First-principles data

Q: What does HSEsol give for a neutral chromium vacancy in cubic Rh7Cr (space group Fm-3m) (32-atom supercell) (remark: doubtful)?
A: The net spin magnetisation per cell is 6.008 μB.